DFT results

According to r2SCAN+U, Ac6NpO12 [R-3] has an electron occupation of the 5f subshell per neptunium atom of 3.5, a band center ε_5f − E_VBM of occupied Np states of -1.40 eV, an electron occupation of the 2p subshell per oxygen atom of 4.7 and a band center ε_2p − E_VBM of occupied O states of -1.47 eV.
According to r²SCAN, YSc11 [P6/mmm] has an electron occupation of the 4d subshell per yttrium atom of 2.1, a DOS-weighted average of E − EF over occupied Y 4d states of -1.05 eV, an electron occupation of the 3d subshell per scandium atom of 1.8 and a DOS-weighted average of E − EF over occupied Sc 3d states of -0.85 eV.
At the r²SCAN level, SrMg2Cu2 [I4/mmm] shows an electron occupation of the 3d subshell per copper atom of 9.9 and a DOS-weighted average of E − EF over occupied Cu 3d states of -3.00 eV.
According to r2SCAN+rVV10, K2ReI6 [P21/c] has an electron occupation of the 3p subshell per potassium atom of 6.0, a band center ε_3p − E_VBM of occupied K states of -13.03 eV, an electron occupation of the 5d subshell per rhenium atom of 5.6, a band center ε_5d − E_VBM of occupied Re states of -2.57 eV, an electron occupation of the 5p subshell per iodine atom of 5.4 and a band center ε_5p − E_VBM of occupied I states of -1.65 eV.